CsLa₂Ti₂NbO₁₀ [#99], (001) face
functional: r²SCAN
remark: may be polar
surface energy: 1.16 J/m2

Hg₄ZnTe₅ [#160], (112̄6) face
functional: r²SCAN+rVV10
surface energy: 0.35 J/m2

CaZn₅ [#191], (101̄0) face
functional: r²SCAN
surface energy: 1.04 J/m2

Sc₃CuSi₂ [#62], (001) face
functional: r²SCAN+rVV10
surface energy: 1.67 J/m2

Mg₂CoZn₃ [#166], (011̄2) face
functional: r²SCAN
surface energy: 1.29 J/m2

TbFe₂Ge₂ [#139], (103) face
functional: r²SCAN
surface energy: 1.26 J/m2

HfZr₂N₄ [#62], (001) face
functional: r²SCAN
surface energy: 1.40 J/m2

strontium orthoplumbate [#55], (111) face
functional: r²SCAN
surface energy: 0.81 J/m2

Ti₂CoAl₈ [#123], (100) face, spin polarisation off
functional: r²SCAN
surface energy: 1.67 J/m2

ErBi₂O₄I [#123], (001) face
functional: r²SCAN+rVV10
remark: may be polar
surface energy: 0.97 J/m2

NaZn₄Sb₃ [#194], (0001) face
functional: r²SCAN+rVV10
surface energy: 0.47 J/m2

Ti₃GeO₈ [#65], (100) face
functional: r²SCAN
surface energy: 0.65 J/m2

Mo3Ir [Pm-3n], (210) surface
functional: r²SCAN
surface energy: 2.98 J/m2

TiWC₂ [#166], (101̄4) face
functional: r²SCAN
surface energy: 1.49 J/m2

double perovskite tricalcium tungstate, (010) face
functional: r²SCAN
surface energy: 1.13 J/m2

I-copper tungsten selenide, (001) face
functional: r²SCAN+rVV10
surface energy: 0.17 J/m2

CaPd₂As [#62], (211) face
functional: r²SCAN
surface energy: 0.86 J/m2

Y₂TeS₂ [#164], (011̄1) face
functional: r²SCAN+rVV10
surface energy: 0.61 J/m2

GaTaBr8 [Cmcm], (111) surface
functional: r²SCAN
surface energy: 0.03 J/m2

scandium tellurate [#150], (303̄2) face
functional: r²SCAN
surface energy: 1.42 J/m2

CuInSiTe₄ [#82], (101) face
functional: r²SCAN+rVV10
remark: may be polar
surface energy: 0.50 J/m2

Nb₂Fe₃Co [#194], (202̄1) face
functional: r²SCAN
surface energy: 2.69 J/m2

Mg₂NiNb₂O₈ [#15], (001) face
functional: r²SCAN
surface energy: 1.22 J/m2

LiBaSb [#194], (101̄1) face
functional: r²SCAN
remark: perhaps lowered by a distortion
surface energy: 0.58 J/m2

Rb2PbO3 [Cmc21], (110) surface
functional: r²SCAN
surface energy: 0.36 J/m2

SrZnCl₄ [#88], (103) face
functional: r²SCAN
surface energy: 0.27 J/m2

GdTaB₄ [#191], (101̄3) face
functional: r²SCAN
surface energy: 2.56 J/m2

HoRh₃Ge₇ [#167], (011̄2) face
functional: r²SCAN+rVV10
surface energy: 1.50 J/m2

Zr₂S [#58], (100) face
functional: r²SCAN
surface energy: 1.28 J/m2

NaNiB3O7 [Cmme], (201) surface, no spin
functional: r²SCAN+U
surface energy: 0.78 J/m2

perovskite strontium hafnium sulfide, (121) face
functional: r²SCAN+rVV10
surface energy: 0.86 J/m2

Ta₃Ni₇ [#12], (311) face, spin polarisation off
functional: r²SCAN+rVV10
surface energy: 3.06 J/m2